Calculated properties

YSc3In2N6 (space group P-3m1), neutral Sc-on-In antisite defect (Sc_In), 36-atom simulation cell, with respect to the elemental phases
functional: SevenNet-l3i5 (machine-learned potential)
defect formation enthalpy ΔHf: -4.20 eV

Fr2KYBr6 (space group Fm-3m), neutral K-on-Fr antisite defect (K_Fr), 40-atom simulation cell, with respect to the elemental phases
functional: SOGGA
defect formation enthalpy ΔHf: 0.48 eV

ScRhPt2 (space group P4/mmm), neutral Pt-on-Sc antisite defect (Pt_Sc), 32-atom simulation cell, with respect to the elemental phases
functional: hybrid DFT (HSE06)
remark: doubtful: it includes the strain energy of another functional's geometry
defect formation enthalpy ΔHf: 4.45 eV

SrAuBiSe3 (space group P21/m), neutral Sr-on-Bi antisite defect (Sr_Bi), 24-atom simulation cell, with respect to the elemental phases
functional: r2SCAN+SOC
remark: doubtful: it includes the strain energy of another functional's geometry
defect formation enthalpy ΔHf: -3.38 eV